zinc-blende aluminum arsenide, titanium atom occupying an aluminum lattice site (TiAl), μ_tot(q = 0) = 1 μB, μ_tot(q = -1) = 2 μB | r²SCAN (remark: this method missed its lab check) | acceptor ionization energy (−1/0): 1.54 eV | (−1/0) charge transition level below the CBM: 0.27 eV